DFT results

At the SevenNet-0 (machine-learned potential) level, ZrCaO2F2 [R3m] shows an elastic constant C44 of 67.16 GPa, a Poisson's ratio (Hill average) of 0.307, a longitudinal speed of sound in a polycrystal of 6.738 km/s, a transverse speed of sound in a polycrystal of 3.559 km/s and an elastic Debye temperature of 506.4 K.